First-principles data

- largely disordered Ba electrode on ZrO₂: r2SCAN (remark: a learned potential made the glass; this method failed its lab check) effective work function 3.609 eV
- CuAl(001) (C2/m) deposited on MgSiAs₂(001) (I4̄2d): r2SCAN+rVV10 (remark: this method failed a lab check: work of separation) work of separation 1.93 J/m²
- BiOCl(001) (P4/nmm) deposited on Ba₂Bi₂O₅(100) (P2₁/c): r2SCAN+rVV10 work of separation 0.34 J/m², shortest distance across 2.08 Å, interface dipole 1.89 eV
- interface between Pd₂B and F-terminated diamond(001): r2SCAN with HSE06 band edges (remark: this method failed its lab check) electron barrier 1.29 eV, hole barrier 4.01 eV
- PdAs₂(111) (Pa3̄) contact to SnSb₂Te₄(0001) (R3̄m): r2SCAN+rVV10 with HSE06 band edges (remark: this method failed a lab check: a barrier's change between two metals on one substrate) electron barrier -0.14 eV, hole barrier 0.36 eV
- Ge(100) (Fd3̄m) with a SrHfO₃(010) (Pnma) overlayer: HSE06 (remark: this method missed its lab check) valence offset (film less substrate) -3.33 eV, conduction offset (film less substrate) 1.69 eV; vs measured: the interface of SrHfO3 with Ge: valence band offset = 3.27 eV (Ge's edge is the higher)
- ErPt3 on AlGaN2(0001): r2SCAN with HSE06 band edges (remark: this method failed its lab check; 4f levels left out) electron barrier 1.92 eV, hole barrier 2.27 eV
- LaRh₂(111) (Fd3̄m) deposited on Nb₂O₅(100) (C2/c): r2SCAN+rVV10 (remark: this method failed a lab check: work of separation) work of separation 1.81 J/m²
- P21/m HfSe3(101) on Pbca ZnAs(010): r2SCAN+rVV10 work of separation 0.61 J/m², shortest distance across 2.43 Å, interface dipole 0.77 eV
- Sb dissolved in W at 400 K: r2SCAN free energy of segregation to grain boundaries -1.827 eV, segregation energy at the deepest site -2.269 eV, volume added per dissolved atom 3.407 Å³
- P-4m2 AlInAs2(112) [zincblende (110)] on P63/mmc WS2(0001): r2SCAN+rVV10 with HSE06 band edges valence offset (film less substrate) 0.10 eV, conduction offset (film less substrate) 0.00 eV
- Ni₃Sc electrode on Al₂O₃: r2SCAN (remark: a learned potential made the glass; this method failed a lab check: effective work function on HfO₂) effective work function 3.867 eV